First-principles data

At the PET-OMat-S (machine-learned potential) level, NbRb2Br4I2 (space group I4/mmm, #139) shows an enthalpy of formation of -1.32 eV/atom.
At the PBEsol+SOC level, TiSb (space group P2_13, #198) (remark: doubtful: it includes the strain energy of another functional's geometry) shows an enthalpy of formation of -0.56 eV/atom. Experiment gives TiSb (P63/mmc) a formation enthalpy of -140.6 kJ/mol (combustion calorimetry).
According to DFT (LDA), TaRu4Ge3 (space group I4/mmm) (remark: doubtful: it includes the strain energy of another functional's geometry) has an enthalpy of formation of -0.28 eV/atom.
According to vdW-DF-cx, Cd3Hg3SSe5 (space group P3m1, #156) has an enthalpy of formation of -0.41 eV/atom.
At the DFT-r2SCAN level, Ni6CoSb (space group P4/mmm, #123) shows an enthalpy of formation of -0.03 eV/atom.
According to DFT-PBEsol, GaAuSc (space group C2/m, #12) has an enthalpy of formation of -0.76 eV/atom.
At the PET-OMAD-S (machine-learned potential) level, ScZrP4 (space group P6/mmm, #191) shows an enthalpy of formation of -0.50 eV/atom.
According to DFT-HSE06, ZrTeSe (space group P1, #1) (P1 chemical order, 58% hetero-pairs) (remark: doubtful: it includes the strain energy of another functional's geometry) has an enthalpy of formation of -1.18 eV/atom.
At the PET-OMat-S (machine-learned potential) level, Sn2WNbTe8 (space group Pmm2, #25) (remark: doubtful: it includes the strain energy of another functional's geometry) shows an enthalpy of formation of -0.06 eV/atom.
At the SevenNet-0 (machine-learned potential) level, NbBi2KSe6 (space group C2/m, #12) shows an enthalpy of formation of -0.62 eV/atom.
At the rSCAN level, Pt6NiRu (space group I4/mmm, #139) (remark: doubtful: it includes the strain energy of another functional's geometry) shows an enthalpy of formation of 0.00 eV/atom.
At the PET-OMat-S (machine-learned potential) level, In2Ni3Co3 (space group R3m, #160) shows an enthalpy of formation of 0.12 eV/atom.
According to WC, SrYMg4Pt2 (space group Amm2) (remark: doubtful: it includes the strain energy of another functional's geometry) has an enthalpy of formation of -0.62 eV/atom.
According to DFT-r2SCAN, CdMg3O4 (space group R-3m) has an enthalpy of formation of -2.55 eV/atom.
According to DFT-HSE06, Al8Pt3AgRu4 (space group I4/mmm, #139) (remark: doubtful: it includes the strain energy of another functional's geometry) has an enthalpy of formation of -0.98 eV/atom.
At the DFT-HSE06 level, Cd5Hg2S4Se3 (space group R3m, #160) shows an enthalpy of formation of -0.60 eV/atom.